{"formula": "K₂HgSiSe₄", "sg": "I4̄2m, #121", "xc": "TPSS", "E_form [eV per atom]": -0.80}
{"formula": "Ti₂Co₃Ag₂", "sg": "R3m, #160", "xc": "GGA-PBEsol", "E_form [eV per atom]": 0.18}
{"formula": "BaSrLaBiO₆", "sg": "Cm, #8", "xc": "r²SCAN", "E_form [eV per atom]": -2.63}
{"formula": "CrPtGa", "sg": "P3m1, #156", "xc": "MACE-MPA-0 (machine-learned potential)", "E_form [eV per atom]": -0.26}
{"formula": "GaAl₅P₅As", "sg": "P3m1, #156", "xc": "PET-OMAD-S (machine-learned potential)", "E_form [eV per atom]": -0.52}
{"formula": "Cd₃Se₂Te", "sg": "P31m, #157", "xc": "N12", "E_form [eV per atom]": -0.47}
{"formula": "YSb₂O₄Cl", "sg": "P4/mmm, #123", "xc": "GGA-PBEsol", "E_form [eV per atom]": -2.15}
{"formula": "Mg2SiO4", "sg": "P-3m1", "experiment": "Mg2SiO4 (forsterite, Pnma): formation enthalpy -2173 kJ/mol (298.15 K)", "xc": "vdW-DF2", "remark": "doubtful: it includes the strain energy of another functional's geometry", "E_form [eV per atom]": -3.00}
{"formula": "Cd₃Sn₂Se₂Te₃", "sg": "C2/m, #12", "xc": "DFT-LDA", "E_form [eV per atom]": -0.31}
{"formula": "PtCu2Al3", "sg": "P4/mmm", "xc": "r²SCAN", "E_form [eV per atom]": -0.48}
{"formula": "Pb₂SnZnTe₄", "sg": "P4/mmm, #123", "xc": "SOGGA", "E_form [eV per atom]": -0.21}
{"formula": "Lu₂SiSe", "sg": "R3̄m, #166", "xc": "MACE-MPA-0 (machine-learned potential)", "E_form [eV per atom]": -1.23}
{"formula": "Co5Cu2", "sg": "C2/m", "xc": "r²SCAN", "remark": "doubtful: it includes the strain energy of another functional's geometry", "E_form [eV per atom]": 0.10}
{"formula": "MgLi₄P₂", "sg": "P4₂/mnm, #136", "xc": "r²SCAN", "E_form [eV per atom]": -0.72}
{"formula": "2H-NbSe₂", "xc": "rev-vdW-DF2", "remark": "doubtful: a label or description may not fit the structure that was computed", "E_form [eV per atom]": -0.87}
{"formula": "Sr₂CN₂F₂", "sg": "P3̄m1, #164", "xc": "GGA-PBEsol", "E_form [eV per atom]": -2.23}